Simulation summary

## HfTi3O8 (space group C2/m), +1.6% uniaxial strain along [001], other dimensions held
HSE06+D3(BJ)-ATM results
calculated bandgap energy: 3.41 eV

## Nb2TiVO8 (space group Cm)
HSE06+D3(BJ)-ATM results
calculated bandgap energy: 0.00 eV

## TaWSi4 (space group Cmmm), -1.5% uniaxial strain along [001]
DFT-r2SCAN results
calculated bandgap energy: 0.00 eV

## Ge2SiN4 (space group P21/m), +3% uniaxial strain along [001], other dimensions held
PBE0@PBE results
calculated bandgap energy: 4.48 eV

## CdTe
DFT (LDA) results
calculated bandgap energy: 0.68 eV
experiment: band gap = 1.45 eV (bulk)

## h-BN (space group P63/mmc), -0.5% biaxial strain in the (0001) plane
HSE06@PBE results
calculated bandgap energy: 4.85 eV
experiment: unstrained BN (hexagonal, P63/mmc): band gap = 5.9 eV (direct)

## MgGa2GeN4 (space group I-4)
PBE0@PBE results
calculated bandgap energy: 3.91 eV

## MoTe2, 2D sheet
r2SCAN+rVV10 results
calculated bandgap energy: 1.17 eV

## SnGeSi2O8 (space group Immm), at 3 GPa
HSE06@PBE results
calculated bandgap energy: 4.57 eV

## SrAl2HfO6 (space group R32)
SCAN results
calculated bandgap energy: 4.14 eV

## InCl, 2D sheet
HSE06@PBE results
calculated bandgap energy: 3.51 eV

## CdZnO2 (space group Pmc2_1)
DFT-PBE results
remark: doubtful: the gap is so narrow that the bands may be crossed or inverted
calculated bandgap energy: 0.08 eV